Simulation summary

Q: What does an optimally tuned hybrid (PBE-based, with a spin-orbit correction) give for vacancy-ordered double perovskite Cs2HfBr6 (Fm-3m)?
A: The theoretical direct–fundamental bandgap difference (optimally tuned hybrid functional) is 0.00 eV.

Task: estimate the r²SCAN result for Bi$_3$ThO$_4$F$_5$ (P4/n).
Answer: theoretical band gap E$_g$ 3.4 eV

Task: estimate the BEEF-vdW result for zircon-type YAsO$_4$ (compare: structure).
Answer: formation energy calculated with the BEEF-vdW functional -2.406 eV atom⁻¹, formation energy uncertainty from the BEEF-vdW ensemble 0.199 eV atom⁻¹, ensemble spread of the energy difference from the lower-energy structure in the trial report 39 meV/atom and ensemble probability of being more stable than the lower-energy structure reported in its trial 75 %

Q: What does r²SCAN+U give for NaFe$_2$NbO$_6$ (R3)?
A: The heat of formation is -2.2 eV atom⁻¹.

Task: estimate the r²SCAN+rVV10 result for CsCl-type TlBr (Pm-3m).
Answer: volumetric mass density 7.68 g/cm3 and crystal binding energy relative to isolated atoms 2.87 eV atom⁻¹
When it is measured, the density is 7.5 g/cm³ (298 K) and the cohesive energy is 2.4 eV per atom.

Task: estimate the r²SCAN+rVV10 result for Al2CrS4 (P42/mcm).
Answer: heat of formation -1.1 eV atom⁻¹

Task: estimate the HSE06, on the structure from r²SCAN result for B$_2$CS (Pna2$_1$).
Answer: high-frequency dielectric constant (HSE06) 7.12

Q: What does PBE against the same mixture give for CuNiO(PO4) (C2/m) (compare: mixture)?
A: The PBE decomposition energy E$_d$ (compound minus competing-phase mixture) is 22 meV/atom.

Task: estimate the r²SCAN result for LiThGeF$_7$ (P1).
Answer: theoretical band gap E$_g$ 4.9 eV

Task: estimate the r²SCAN result for Ca$_2$LaNbO$_6$ (P2$_1$).
Answer: volumetric mass density 4.97 g/cm3, ΔE vs. competing phases -13 meV/atom and crystal binding energy relative to isolated atoms 6.53 eV atom⁻¹

Task: estimate the r²SCAN+rVV10 result for Rb$_3$AuS (P6$_3$/mmc).
Answer: theoretical band gap E$_g$ 2.0 eV

Q: What does PBE give for NPbSc₃ (Pm3̄m, No. 221)?
A: The volumetric mass density is 6.53 g/cm3, the ΔE vs. competing phases is -27 meV/atom, the crystal binding energy relative to isolated atoms is 5.16 eV atom⁻¹ and the electronic density of states at the Fermi level N(E$_F$) is 0.68 per eV per atom.